tetragonal HfCuGeAs (space group P4/nmm) was studied in DFT (r2SCAN), where its volumetric mass density equals 9.89 g/cm³, its E<sub>compound</sub> − E<sub>competing</sub> phases equals 19 meV per atom, its crystal binding energy relative to isolated atoms equals 4.81 eV/atom and its density of states at the Fermi energy equals 0.13 per eV per atom.
orthorhombic YAlN<sub>2</sub> (space group Pna2<sub>1</sub>) was studied in DFT (r2SCAN), where its volumetric mass density equals 4.36 g/cm³, its E<sub>compound</sub> − E<sub>competing</sub> phases equals 183 meV per atom and its crystal binding energy relative to isolated atoms equals 5.93 eV/atom.
monoclinic BaPd<sub>2</sub>Bi<sub>2</sub> (space group P2<sub>1</sub>/m) was studied in r2SCAN+rVV10, where its volumetric mass density equals 9.80 g/cm³, its E<sub>compound</sub> − E<sub>competing</sub> phases equals -56 meV per atom, its crystal binding energy relative to isolated atoms equals 3.95 eV/atom and its density of states at the Fermi energy equals 0.48 per eV per atom.
zinc-blende LiF (space group F-43m) was studied in DFT (r2SCAN), where its volumetric mass density equals 2.18 g/cm³, its E<sub>compound</sub> − E<sub>competing</sub> phases equals 44 meV per atom and its crystal binding energy relative to isolated atoms equals 4.36 eV/atom. Experimentally, LiF (Fm-3m) has a density of 2.635 g/cm³ (298 K) and a cohesive energy of 204 kcal/mol (six-coordinate structure).
Within r2SCAN+rVV10, Co2PdNb4Te12 (space group C2/m) is found to have a volumetric mass density of 7.13 g/cm³, an E<sub>compound</sub> − E<sub>competing</sub> phases of 16 meV per atom, a crystal binding energy relative to isolated atoms of 4.19 eV/atom and a density of states at the Fermi energy of 0.18 per eV per atom.
CaLu2O4 (space group Pnma) was studied in r2SCAN+rVV10, where its volumetric mass density equals 8.31 g/cm³, its E<sub>compound</sub> − E<sub>competing</sub> phases equals 23 meV per atom and its crystal binding energy relative to isolated atoms equals 6.97 eV/atom. As measured, CaLu2O4 (Pnma) has a density of 8.09 g/cm³ (CaFe2O4 type, single crystal, X-ray diffraction).
Within DFT (r2SCAN), cubic YZr<sub>26</sub>P<sub>27</sub> (space group Fm-3m) is found to have a volumetric mass density of 5.43 g/cm³, an E<sub>compound</sub> − E<sub>competing</sub> phases of 45 meV per atom, a crystal binding energy relative to isolated atoms of 6.03 eV/atom and a density of states at the Fermi energy of 0.43 per eV per atom.
Within r2SCAN+rVV10, tetragonal Sc<sub>2</sub>SiSe (space group I4<sub>1</sub>/amd) is found to have a volumetric mass density of 4.02 g/cm³, an E<sub>compound</sub> − E<sub>competing</sub> phases of 55 meV per atom, a crystal binding energy relative to isolated atoms of 5.32 eV/atom and a density of states at the Fermi energy of 0.16 per eV per atom.
tetragonal Mg<sub>2</sub>HgZn<sub>2</sub>Se<sub>5</sub> (space group I-4m2) was studied in DFT (r2SCAN), where its volumetric mass density equals 5.06 g/cm³, its E<sub>compound</sub> − E<sub>competing</sub> phases equals 18 meV per atom and its crystal binding energy relative to isolated atoms equals 2.91 eV/atom.
tetragonal Ca<sub>3</sub>SnSe<sub>4</sub> (space group P4/mmm) was studied in r2SCAN+rVV10, where its volumetric mass density equals 4.40 g/cm³, its E<sub>compound</sub> − E<sub>competing</sub> phases equals 22 meV per atom and its crystal binding energy relative to isolated atoms equals 4.47 eV/atom.
tetragonal BaO2 (space group I4/mmm) was studied in DFT (r2SCAN), where its volumetric mass density equals 5.64 g/cm³, its E<sub>compound</sub> − E<sub>competing</sub> phases equals -191 meV per atom and its crystal binding energy relative to isolated atoms equals 4.64 eV/atom. In the lab, BaO2 (I4/mmm) shows a density of 5.43 g/cm³ (tetragonal).
tetragonal TiGaAl<sub>2</sub> (space group P4/mmm) was studied in DFT (r2SCAN), where its volumetric mass density equals 4.66 g/cm³, its E<sub>compound</sub> − E<sub>competing</sub> phases equals 48 meV per atom, its crystal binding energy relative to isolated atoms equals 4.07 eV/atom and its density of states at the Fermi energy equals 0.56 per eV per atom.
Within DFT (r2SCAN), ZrO2 (space group Pca21) is found to have a volumetric mass density of 5.98 g/cm³, an E<sub>compound</sub> − E<sub>competing</sub> phases of 17 meV per atom and a crystal binding energy relative to isolated atoms of 7.50 eV/atom. In experiments on ZrO2 (baddeleyite, P21/c), the density is 5.82 g/cm³ (mineral). In experiments on ZrO2 (phase not stated), the cohesive energy is 7.573 eV per atom (heats of formation).
rhombohedral Co<sub>4</sub>GaGe<sub>3</sub> (space group R3) was studied in OFR2, where its volumetric mass density equals 9.09 g/cm³ and its density of states at the Fermi energy equals 0.69 per eV per atom.
In2MoO6 (space group P42/mnm) was studied in r2SCAN+rVV10, where its volumetric mass density equals 6.37 g/cm³, its E<sub>compound</sub> − E<sub>competing</sub> phases equals 45 meV per atom and its crystal binding energy relative to isolated atoms equals 5.08 eV/atom.
Within r2SCAN+rVV10, Mn3N (space group P6322) is found to have a volumetric mass density of 6.40 g/cm³, an E<sub>compound</sub> − E<sub>competing</sub> phases of 42 meV per atom, a crystal binding energy relative to isolated atoms of 4.17 eV/atom and a density of states at the Fermi energy of 0.46 per eV per atom.
tetragonal Ti<sub>4</sub>CN<sub>3</sub> (space group I4/mmm) was studied in DFT (r2SCAN), where its volumetric mass density equals 5.29 g/cm³, its E<sub>compound</sub> − E<sub>competing</sub> phases equals -3 meV per atom, its crystal binding energy relative to isolated atoms equals 6.82 eV/atom and its density of states at the Fermi energy equals 0.31 per eV per atom.
Within DFT (r2SCAN), monoclinic In<sub>4</sub>SiO<sub>8</sub> (space group C2/m) is found to have a volumetric mass density of 6.06 g/cm³, an E<sub>compound</sub> − E<sub>competing</sub> phases of 237 meV per atom and a crystal binding energy relative to isolated atoms of 4.74 eV/atom.
Within DFT (r2SCAN), Fe5B2 (space group Cmmm) is found to have a volumetric mass density of 7.36 g/cm³, an E<sub>compound</sub> − E<sub>competing</sub> phases of 22 meV per atom, a crystal binding energy relative to isolated atoms of 5.28 eV/atom and a density of states at the Fermi energy of 0.35 per eV per atom.
Within DFT (r2SCAN), tetragonal YPd<sub>7</sub>Au<sub>4</sub> (space group P4/mmm) is found to have a volumetric mass density of 13.56 g/cm³, an E<sub>compound</sub> − E<sub>competing</sub> phases of 21 meV per atom, a crystal binding energy relative to isolated atoms of 4.22 eV/atom and a density of states at the Fermi energy of 0.25 per eV per atom.
hexagonal Mn<sub>3</sub>Fe<sub>2</sub>Ge<sub>3</sub> (space group P6<sub>3</sub>/mcm) was studied in DFT (r2SCAN), where its volumetric mass density equals 7.49 g/cm³, its E<sub>compound</sub> − E<sub>competing</sub> phases equals 15 meV per atom, its crystal binding energy relative to isolated atoms equals 3.97 eV/atom and its density of states at the Fermi energy equals 0.44 per eV per atom.
Within r2SCAN+rVV10, BiIn2GaS6 (space group P21/m) is found to have a volumetric mass density of 4.99 g/cm³, an E<sub>compound</sub> − E<sub>competing</sub> phases of -3 meV per atom and a crystal binding energy relative to isolated atoms of 3.65 eV/atom.
orthorhombic LiCaBi (space group Pnma) was studied in r2SCAN+rVV10, where its volumetric mass density equals 5.53 g/cm³, its E<sub>compound</sub> − E<sub>competing</sub> phases equals -85 meV per atom and its crystal binding energy relative to isolated atoms equals 3.10 eV/atom.
Within DFT (r2SCAN), hexagonal PrPdCd (space group P-62m) is found to have a volumetric mass density of 8.56 g/cm³, an E<sub>compound</sub> − E<sub>competing</sub> phases of -16 meV per atom and a density of states at the Fermi energy of 0.68 per eV per atom.